Computed values

transition-state theory on optB88-vdW//r2SCAN+rVV10 predicts that the reaction O-H* + Ir(MeCp)(chd) → O-Ir(chd)* + MeCpH (Ir(MeCp)(chd) = (1,3-cyclohexadiene)(methylcyclopentadienyl)iridium) on amorphous SiO2 with 4.1×10¹⁴ OH/cm² (1.45 nm² cell, gas at 10 Pa) (remark: not checked against measurements; one patch of a glass that a learned potential made; the slab has a lower form) has an Arrhenius activation energy for desorption of the gaseous product at 250 °C of 1.29 eV and a log10 of the first-order rate constant for desorption of the gaseous product in s⁻¹ at 250 °C of 6.3.
transition-state theory on rev-vdW-DF2//r2SCAN+rVV10 gives the reaction F* + MoCl5 → Cl* + MoFCl4 on fluorine-functionalized amorphous Al2O3 at a coverage of 7.2 F/nm² (1.11 nm² cell, gas at 10 Pa) (remark: not checked against measurements; one patch of a glass that a learned potential made; other bonds change too; the slab has a lower form; with estimated vibrations) an Arrhenius activation energy for desorption of the gaseous product at 250 °C of 2.38 eV and a log10 of the first-order rate constant for desorption of the gaseous product in s⁻¹ at 250 °C of -5.8.
transition-state theory on rev-vdW-DF2//r2SCAN+rVV10 predicts that the reaction MoO2(acac)* + H2 → MoHO2* + Hacac on amorphous TiO2 with 4.1 OH per nm², carrying the product of O-H* + MoO2(acac)2 → O-MoO2(acac)* + Hacac (1.46 nm² cell, gas at 10 Pa) (remark: not checked against measurements; one patch of a glass that a learned potential made; the precursor's own reaction is doubtful) has an Arrhenius activation energy for desorption of the gaseous product at 250 °C of 1.05 eV and a log10 of the first-order rate constant for desorption of the gaseous product in s⁻¹ at 250 °C of 8.0.
transition-state theory on rev-vdW-DF2//r2SCAN+rVV10 gives the reaction [C6H6N]* + Ta(NtBu)(NMe2)3 → NMe2* + [C6H6N]Ta(NtBu)(NMe2)2 (Ta(NtBu)(NMe2)3 = (tert-butylimido)tris(dimethylamido)tantalum) at a full inhibitor layer of aniline (bound by aniline → C6H6N* + ½ H2; 5.4 per nm²) on clean Cu(111) (1.48 nm² cell, gas at 10 Pa) (remark: not checked against measurements; a surface atom is drawn up, over an unknown barrier; with estimated vibrations) an Arrhenius activation energy for desorption of the gaseous product at 250 °C of 1.24 eV and a log10 of the first-order rate constant for desorption of the gaseous product in s⁻¹ at 250 °C of 8.1.
transition-state theory on ωB97M-V//r2SCAN+rVV10 predicts that the reaction N-H* + Hf(MeCp)2Me(OMe) → N-Hf(MeCp)2(OMe)* + CH4 (Hf(MeCp)2Me(OMe) = methoxo(methyl)bis(methylcyclopentadienyl)hafnium) on 2×1 reconstruction of Si(100) with one NH2 and one H coadsorbed on each dimer and NH2 at the same end of every dimer in a row (1.18 nm² cell, gas at 10 Pa) (remark: not checked against measurements) has an Arrhenius activation energy for desorption of the gaseous product at 250 °C of 0.01 eV and a log10 of the first-order rate constant for desorption of the gaseous product in s⁻¹ at 250 °C of 12.6.
transition-state theory on optB88-vdW//r2SCAN+rVV10 gives the reaction C2F3O2* + H2 → CF3COOH + H* at a full inhibitor layer of CF3COOH (bound by CF3COOH → C2O2F3* + ½ H2; 5.6 per nm²) on bare TiN(100) (1.78 nm² cell, gas at 10 Pa) (remark: r2SCAN+rVV10 missed its lab check on layers' densities and losses) an Arrhenius activation energy for desorption of the gaseous product at 250 °C of 1.24 eV and a log10 of the first-order rate constant for desorption of the gaseous product in s⁻¹ at 250 °C of 6.7.
transition-state theory on r2SCAN+rVV10 predicts that the reaction O-H* + GeCl4 → O-GeCl3* + HCl on amorphous HfO2 with 6.7×10¹⁴ OH/cm² (1.19 nm² cell, gas at 10 Pa) (remark: not checked against measurements; one patch of a glass that a learned potential made) has an Arrhenius activation energy for desorption of the gaseous product at 250 °C of 0.28 eV, a log10(A_des / s⁻¹) for the gaseous product at 250 °C of 14.5 and a log10 of the first-order rate constant for desorption of the gaseous product in s⁻¹ at 250 °C of 11.8.
transition-state theory on rev-vdW-DF2//r2SCAN+rVV10 predicts that the reaction Co(C5H5)* + H2 → CoH* + CpH on amorphous Si3N4 with 4.3 NH2 and 4.3 NH per nm², carrying the product of N-H* + CoCp2 → N-Co(C5H5)* + CpH (1.16 nm² cell, gas at 10 Pa) (remark: not checked against measurements; its edge-sharing tetrahedra may be unusually reactive; one patch of a glass that a learned potential made; the precursor's own reaction is doubtful; the reference surface relaxed to a lower form; the slab has a lower form) has an Arrhenius activation energy for desorption of the gaseous product at 250 °C of 1.01 eV, a log10 of the first-order rate constant for desorption of the gaseous product in s⁻¹ at 250 °C of 7.5 and a decadic logarithm of the reaction probability per incident molecule at 250 °C of -12.6.
transition-state theory on r2SCAN+rVV10 gives the reaction C4H11OSi* + H2 → SiMe3(OMe) + H* at a full inhibitor layer of methoxytrimethylsilane (bound by SiMe3(OMe) → SiC4H11O* + ½ H2; 2.5 per nm²) on clean Ru(0001) (1.57 nm² cell, gas at 10 Pa) (remark: this method missed its lab check on layers' densities and losses; some of the layer's molecules broke further as it was packed) an Arrhenius activation energy for desorption of the gaseous product at 250 °C of 0.73 eV, a log10(A_des / s⁻¹) for the gaseous product at 250 °C of 18.0 and a log10 of the first-order rate constant for desorption of the gaseous product in s⁻¹ at 250 °C of 10.9.
transition-state theory on ωB97M-V//r2SCAN+rVV10 gives the reaction O-H* + MoF6 → O-MoF5* + HF on GaN(0001) with 75% of the surface Ga atoms bearing OH and 25% bearing H2O (1.05 nm² cell, gas at 10 Pa) (remark: not checked against measurements; the polar slab has an unscreened field; the slab has a lower form) an Arrhenius activation energy for desorption of the gaseous product at 250 °C of 0.72 eV and a log10 of the first-order rate constant for desorption of the gaseous product in s⁻¹ at 250 °C of 10.2.
transition-state theory on rev-vdW-DF2//r2SCAN+rVV10 gives the reaction Ru(CO)3(tmm·H)* + H2 → Ru(CO)2(tmm·H)(H2)* + CO on amorphous MoO3 with 4.1 OH per nm² (a model of molybdenum's native oxide), carrying the product of O-H* + Ru(tmm)(CO)3 → O-Ru(CO)3(tmm·H)* (1.46 nm² cell, gas at 10 Pa) (remark: not checked against measurements; one patch of a glass that a learned potential made; with estimated vibrations) an Arrhenius activation energy for desorption of the gaseous product at 250 °C of 0.19 eV and a log10 of the first-order rate constant for desorption of the gaseous product in s⁻¹ at 250 °C of 11.8.